Computed values

formula; space group; case; theory; remark; substitutional energy [eV]
WMn2Si; P4/mmm; Ge substituting for Si, 1 in 8; BLYP; doubtful: it includes the strain energy of another functional's geometry; 0.8